Sn5GeSi2C4 [P1] / r²SCAN / mean distance from Sn to its nearest neighbour: 2.280 Å
Hf5Se9Te [P3m1], Sb substituting for Se (site 1 of 9), 1 in 27 / rMS-RPBEl (remark: doubtful: it includes the strain energy of another functional's geometry) / substitution energy: 2.73 eV
Cd2HgSe2Te [P3m1], Sb-for-Te substitution, site fraction 1/4 / LDA (remark: doubtful: it includes the strain energy of another functional's geometry) / substitution energy: 0.82 eV
BaSr2Hf3O9 [P4/mmm], Y substituting for Hf (site 1 of 2), 1 in 6 / GGA-PBEsol (remark: doubtful: the moment doesn't fit the electron count, so bands are partly filled on this k-mesh) / net spin moment of the cell: 0.566 μB / largest spin moment on one atom: 0.082 μB
RbMgAgTe2 [I-4m2] / HSE06 / lattice constant a: 4.568 Å / lattice constant c: 15.62 Å / density: 4.817 g/cm³ / mean distance to the nearest neighbour: 3.068 Å / shortest distance between two atoms: 2.860 Å
Au2Ag8InSn [P-1] / PET-MAD-S 1.6 (machine-learned potential) / transverse speed of sound in a polycrystal: 1.298 km/s / elastic Debye temperature: 165.8 K
Rb2Li2PbO4 [C2/m] / GGA-PBEsol / mean electron effective mass: 0.41 electron masses
NaRuO3 [C2/m] / HSE06 (remark: doubtful: it includes the strain energy of another functional's geometry) / formation energy: -1.05 eV per atom
SrRh6SbAs3 [P-6m2], neutral Sr interstitial, 33-atom supercell / r²SCAN / density of states within about 0.4 eV of the Fermi level: 0.455 states/eV per atom
trigonal lutetium trihydride, neutral H vacancy defect (next to 9 H and 3 Lu), 24-atom supercell / r²SCAN (remark: doubtful: the cell isn't fully relaxed) / net spin moment of the cell: 0.125 μB / largest spin moment on one atom: 0.008 μB
Mo2Rh12SnGe [I4/mmm] / vdW-DF3-opt1 / formation energy: -0.28 eV per atom
VW5N6 [P-6m2], O-for-N substitution (site 1 of 3), site fraction 1/24 / rMS-RPBEl (remark: doubtful: it includes the strain energy of another functional's geometry) / substitution energy: -0.24 eV
Ca4PdAg [P4/mcc], (101) surface, 9.5 Å film / mBEEF (remark: doubtful: it includes the strain energy of another functional's geometry) / surface energy: 0.54 J/m²
Sc6Ir5Pt [Cmmm], neutral Ir vacancy (site 2 of 3), 36-atom cell / r²SCAN / mean outward shift of the defect site's first shell of neighbours: -0.025 Å / largest shift of a host atom: 0.057 Å
Sr2Cu, (110) film, about 8 Å thick / GGA-PBEsol / work function: 2.61 eV
In3Al4P2As5 [Cm], neutral Al vacancy (site 1 of 4), 42-atom cell, from the pure elements / PET-OMat-S (machine-learned potential) / formation energy: 4.02 eV